Calculated properties

amorphous germanium-antimony-selenium (25 at.% Ge, 38 at.% Sb and 37 at.% Se) by r2SCAN with HSE06's shift (remark: a learned potential made the glass; this method failed a lab check: Tauc gap, between like materials) => calculated Tauc gap 0.566 eV
amorphous Sn-W-In-O (cation ratio Sn:W:In = 75:15:10) by r2SCAN with HSE06's shift (remark: a learned potential made the glass) => calculated Tauc gap 3.00 eV, refractive index at 633 nm 2.087